formula; space group; theory; result
Ga8Al2N4As5P; Pm; r2SCAN meta-GGA; "mean nearest-neighbour (NN) distance of phosphorus for a coordination number of 4 2.306 Å; mean nearest-neighbour (NN) distance of arsenic for a coordination number of 4 2.371 Å"
BaSeAsPO8; Cm; r2SCAN meta-GGA; "mean nearest-neighbour (NN) distance of phosphorus for a coordination number of 4 1.544 Å; mean nearest-neighbour (NN) distance of arsenic for a coordination number of 4 1.702 Å"
Cd2Al8As7PS2; Pm; r2SCAN meta-GGA; "mean nearest-neighbour (NN) distance of phosphorus for a coordination number of 4 2.405 Å; mean nearest-neighbour (NN) distance of arsenic for a coordination number of 4 2.465 Å"
ordered CdSnAs1.5P0.5; Fmm2; r2SCAN meta-GGA; mean nearest-neighbour (NN) distance of phosphorus for a coordination number of 4 2.556 Å
Mg3La3Cu3As2P4; Cm; r2SCAN meta-GGA; "mean nearest-neighbour (NN) distance of phosphorus for a coordination number of 4 2.525 Å; mean nearest-neighbour (NN) distance of arsenic for a coordination number of 4 2.610 Å"
CsVP2S7; C2; HSE06 hybrid DFT; mean nearest-neighbour (NN) distance of phosphorus for a coordination number of 4 2.040 Å
ordered FeAsSb0.75P0.25; Cm; r2SCAN meta-GGA; "mean nearest-neighbour (NN) distance of phosphorus for a coordination number of 4 2.355 Å; mean nearest-neighbour (NN) distance of antimony for a coordination number of 4 2.541 Å"
ordered CdGeAs1.5P0.5; C2; r2SCAN meta-GGA; "mean nearest-neighbour (NN) distance of phosphorus for a coordination number of 4 2.460 Å; mean nearest-neighbour (NN) distance of arsenic for a coordination number of 4 2.545 Å"
Cd2Si2AsP3; C2; r2SCAN meta-GGA; "mean nearest-neighbour (NN) distance of phosphorus for a coordination number of 4 2.416 Å; mean nearest-neighbour (NN) distance of arsenic for a coordination number of 4 2.494 Å"